* SnGeSe2 [Pmc21], sheet, 3 layers: rev-vdW-DF2 mean electron effective mass 0.36 electron masses
* LaYNb₂O₈ [P2]: PBEsol mean electron effective mass 1.76 electron masses
* WMoS2Se2 [Cm], sheet, 1 layer: r2SCAN (remark: doubtful) mean electron effective mass 0.53 electron masses
* YInGe₂O₇ [C2]: LDA mean electron effective mass 0.34 electron masses
* ScInN₂ [R3̄m]: LDA mean electron effective mass 0.37 electron masses
* Mo₃SeS₅ [Cm]: LDA mean electron effective mass 0.85 electron masses
* HfSSe [C2/m], free-standing 2D crystal, thickness of 2 layers: r2SCAN+D3(BJ) mean electron effective mass 0.36 electron masses
* Sc₃In₂GaN₆ [P3m1]: r2SCAN mean electron effective mass 0.28 electron masses
* GeTiO4 [P312]: PBEsol mean electron effective mass 1.82 electron masses
* Ba3SrCa2Mo2O12 [P-4m2]: r2SCAN (remark: doubtful: the result may have an error that comes from the set-up or the analysis) mean electron effective mass 0.90 electron masses
* Bi7SbTe12 [R3m]: PBE+D3(BJ) (remark: doubtful: the gap is so narrow that the bands may be inverted) mean electron effective mass 0.08 electron masses
* BiBr3 [C2/m], sheet, 2 layers: r2SCAN+D3(BJ) mean electron effective mass 0.52 electron masses
* Cd5S3Te2 [I-4m2]: PBE mean electron effective mass 0.07 electron masses
* Y₂AlGaO₆ [R3̄]: PBEsol mean electron effective mass 0.53 electron masses
* 2H-WSSe: rev-vdW-DF2 mean electron effective mass 0.46 electron masses
* K₄AgAuSbAs [Cm]: mBJ mean electron effective mass 0.45 electron masses